Calculated properties

Ca2Pd6Ge (space group P-3m1) | DFT (r2SCAN) | magnitude of the Pd quadrupole coupling constant 136 MHz | highest NQR transition frequency for Pd 40.0 MHz | V_zz at the Ge nucleus -8.15 ×10²¹ V/m² | EFG asymmetry parameter η at the Ge site 0.00 | magnitude of the Ge quadrupole coupling constant 38.6 MHz | highest NQR transition frequency for Ge 6.44 MHz
hexagonal Zn₂Sr₂Sb₂O (space group P6₃/mmc, No. 194) | DFT (r2SCAN) | magnitude of the Sb quadrupole coupling constant 180 MHz | highest NQR transition frequency for Sb 54.0 MHz | V_zz at the O nucleus 8.77 ×10²¹ V/m² | EFG asymmetry parameter η at the O site 0.00 | magnitude of the O quadrupole coupling constant 5.43 MHz | highest NQR transition frequency for O 1.63 MHz